First-principles data

We ran DFT (PBEsol) on MgO5TiZr (space group Amm2) and found that its hole mass (harmonic mean over directions) is 3.122 m_e.
When LaO6ScY2 (space group P3m1) is calculated with DFT (PBE) (remark: doubtful), the hole mass (harmonic mean over directions) is 1.528 m_e.
We ran DFT (PBE) on AlNbO4 (space group Cmmm) and found that its hole mass (harmonic mean over directions) is 1.713 m_e, its shear modulus (Hill average) is 115.7 GPa, its Young's modulus (Hill average) is 292.1 GPa, its Poisson's ratio (Hill average) is 0.262 and its longitudinal speed of sound in a polycrystal is 8.637 km/s.
When AsO4Sc (space group I-4) is calculated with DFT (PBE) (remark: doubtful), the hole mass (harmonic mean over directions) is 3.402 m_e, the Poisson's ratio (Hill average) is 0.247 and the longitudinal speed of sound in a polycrystal is 3.303 km/s.
When GeO8Sn3 (space group Cmmm) (+1% uniaxial strain along [010]) is calculated with DFT (PBEsol), the hole mass (harmonic mean over directions) is 1.422 m_e, the energy relative to the unstrained cell is 1.089 meV/atom and the uniaxial stress, positive in tension is 3.463 GPa.
When LaLuO6Sc2 (space group I-42m) is calculated with DFT (PBE) (remark: doubtful), the hole mass (harmonic mean over directions) is 1.013 m_e.
We ran DFT (PBEsol) on CaSrSn2O6 (space group P4/mmm) (remark: doubtful) and found that its hole mass (harmonic mean over directions) is 1.002 m_e.
When Ge3Si3N8 (space group C2) (-1% biaxial strain in the (010) plane) is calculated with DFT (PBEsol) (remark: doubtful), the hole mass (harmonic mean over directions) is 1.337 m_e.
We ran DFT (r2SCAN) on K2NiF6 (space group Fm-3m) (remark: doubtful) and found that its hole mass (harmonic mean over directions) is 8.268 m_e.
When tetragonal NaO3Ta is calculated with BLYP (remark: doubtful), the hole mass (harmonic mean over directions) is 1.666 m_e.
We ran DFT (PBE) on La2MgO6Ti (space group P4/mmm) and found that its hole mass (harmonic mean over directions) is 0.992 m_e.
When CCdSSi (space group P3m1) (-1.5% uniaxial strain along [0001], other dimensions held) is calculated with DFT (r2SCAN), the hole mass (harmonic mean over directions) is 0.511 m_e.
When Sc2Se3 (space group Pnma) is calculated with revTPSS, the hole mass (harmonic mean over directions) is 0.540 m_e.
When Pb2LaNbO6 (space group Pmm2) (-2% uniaxial strain along [001]) is calculated with DFT (PBE) (remark: doubtful), the hole mass (harmonic mean over directions) is 0.961 m_e.
When O4TiV (space group P2_1/m) is calculated with DFT (r2SCAN), the hole mass (harmonic mean over directions) is 5.958 m_e and the largest spin moment on one atom is 0.989 μB.
When HgMgTe3Zn (space group Imm2) is calculated with DFT (PBEsol), the hole mass (harmonic mean over directions) is 0.172 m_e.